Calculated properties

With HSE06, we obtain for a gallium–copper defect pair (GaZn–CuZn) in ZnO (charge +1, spin 1/2, about C1 symmetry, nucleus: Zn with 4 O at 1.96 to 1.99 Å, 3.17 Å from the atom with the most spin) (remark: the isotropic part lacks core polarization) a smallest-magnitude principal value of the ⁶⁷Zn hyperfine tensor of -1.29 MHz, a principal component of A(⁶⁷Zn) with the second-largest absolute value of -1.46 MHz and a ⁶⁷Zn HFC tensor eigenvalue of greatest magnitude of -1.98 MHz.
Calculations on a vacancy–tungsten defect pair (VZn–WIn) in monoclinic InGaZnO₄ in P2/m (Ga and Zn ordered in rows, charge 0, spin 1/2, on the In site with 6 O at a mean 2.19 Å, about C1 symmetry, nucleus: Zn with 5 O at 1.96 to 2.18 Å, 3.19 Å from the atom with the most spin) with HSE06 (remark: sensitive to the k-mesh; rough, as it's sensitive to the k-mesh; the isotropic part lacks core polarization) yield a smallest-magnitude principal value of the ⁶⁷Zn hyperfine tensor of 22.4 MHz, a principal component of A(⁶⁷Zn) with the second-largest absolute value of 22.5 MHz and a ⁶⁷Zn HFC tensor eigenvalue of greatest magnitude of 23.4 MHz.